We ran PW91 on the InGa2P2As(010) surface (space group Imm2) (8.0 Å film) and found that its electron affinity is 3.93 eV. When the Lu2YN3(010) surface (space group Immm) (9.6 Å film) is calculated with r2SCAN, the electron affinity is 2.77 eV. When the (010) face of magnesium orthostannate (Mg2SnO4) (space group Pbam) (4.9 Å film) is calculated with PBE, the electron affinity is 3.40 eV. When a sheet of Hf2S3Se (space group Cm) (3 layers) is calculated with r2SCAN+D3(BJ), the electron affinity is 5.13 eV. We ran LDA on the Mg5ZnO6(010) surface (space group Cmmm) (6.3 Å film) and found that its electron affinity is 2.44 eV. We ran PBEsol on an atomically thin sheet of BiSb3Te6 and found that its electron affinity is 4.33 eV. We ran PBEsol on the NaScSi2O6 pyroxene(001) surface (5.1 Å film) and found that its electron affinity is 3.14 eV. When the InAl2BP4(11-20) surface (space group P3m1) (9.4 Å film) is calculated with PBE0@PBE, the electron affinity is 3.38 eV.